Computed values

* Ca3Al8 in Immm: r2SCAN meta-GGA ⟨V_Bader⟩(Ca) 15.0 Å^3, ⟨V_Bader⟩(Al) 25.3 Å^3
* Au5Zn in P4/mmm: r2SCAN meta-GGA ⟨V_Bader⟩(Au) 18.1 Å^3, ⟨V_Bader⟩(Zn) 11.0 Å^3
* La2YMg3Ir2Pt in Amm2: r2SCAN meta-GGA ⟨V_Bader⟩(La) 22.4 Å^3, ⟨V_Bader⟩(Y) 16.3 Å^3, ⟨V_Bader⟩(Mg) 7.3 Å^3, ⟨V_Bader⟩(Ir) 36.4 Å^3, ⟨V_Bader⟩(Pt) 42.5 Å^3
* Mg3Al in Pm-3m: r2SCAN meta-GGA ⟨V_Bader⟩(Mg) 9.5 Å^3, ⟨V_Bader⟩(Al) 54.1 Å^3
* trirutile LiV2F6: r2SCAN+U ⟨V_Bader⟩(Li) 3.0 Å^3, ⟨V_Bader⟩(V) 8.9 Å^3, ⟨V_Bader⟩(F) 13.4 Å^3
* CuV4S8 in F-43m: r2SCAN meta-GGA ⟨V_Bader⟩(Cu) 13.1 Å^3, ⟨V_Bader⟩(V) 9.0 Å^3, ⟨V_Bader⟩(S) 22.2 Å^3
* IrS2 in Pnma: r2SCAN meta-GGA ⟨V_Bader⟩(Ir) 15.5 Å^3, ⟨V_Bader⟩(S) 17.5 Å^3
* C4H12N2NiO6S2 in P21/c: r2SCAN+rVV10 ⟨V_Bader⟩(N) 11.9 Å^3, ⟨V_Bader⟩(H) 4.9 Å^3, ⟨V_Bader⟩(Ni) 9.1 Å^3, ⟨V_Bader⟩(C) 8.0 Å^3, ⟨V_Bader⟩(O) 15.8 Å^3, ⟨V_Bader⟩(S) 5.1 Å^3
* VCrPd14 in P4/mmm: r2SCAN meta-GGA ⟨V_Bader⟩(V) 9.9 Å^3, ⟨V_Bader⟩(Cr) 10.3 Å^3, ⟨V_Bader⟩(Pd) 15.4 Å^3
* Na2Cr3NbSe8 in P2/m: r2SCAN meta-GGA ⟨V_Bader⟩(Na) 9.9 Å^3, ⟨V_Bader⟩(Cr) 10.6 Å^3, ⟨V_Bader⟩(Nb) 13.0 Å^3, ⟨V_Bader⟩(Se) 32.5 Å^3
* Y2NiPd in P21/m: r2SCAN meta-GGA ⟨V_Bader⟩(Y) 16.5 Å^3, ⟨V_Bader⟩(Ni) 23.7 Å^3, ⟨V_Bader⟩(Pd) 28.1 Å^3
* Fr2WI6 in Fm-3m: r2SCAN+U+rVV10 ⟨V_Bader⟩(Fr) 42.9 Å^3, ⟨V_Bader⟩(W) 16.6 Å^3, ⟨V_Bader⟩(I) 47.0 Å^3
* Fe2CoAl in Pmmm: r2SCAN meta-GGA ⟨V_Bader⟩(Fe) 12.8 Å^3, ⟨V_Bader⟩(Co) 15.1 Å^3, ⟨V_Bader⟩(Al) 6.4 Å^3
* NiPt2O2(AsO4) in C2/c: r2SCAN+U ⟨V_Bader⟩(Ni) 8.9 Å^3, ⟨V_Bader⟩(Pt) 13.5 Å^3, ⟨V_Bader⟩(As) 13.3 Å^3, ⟨V_Bader⟩(O) 10.8 Å^3
* TlFeSe2 in C2/m: r2SCAN+rVV10 ⟨V_Bader⟩(Tl) 30.0 Å^3, ⟨V_Bader⟩(Fe) 12.3 Å^3, ⟨V_Bader⟩(Se) 30.7 Å^3
* Ta3Mo2Au in P4/mmm: r2SCAN meta-GGA ⟨V_Bader⟩(Ta) 15.2 Å^3, ⟨V_Bader⟩(Mo) 17.6 Å^3, ⟨V_Bader⟩(Au) 21.3 Å^3